Simulation summary

NiRbH in Cmcm, no. 63 by DFT-PBEsol → volume 20.8 Å³ per atom
BaNaAs in P6₃/mmc, no. 194 by hybrid DFT (HSE06) → volume 30.9 Å³ per atom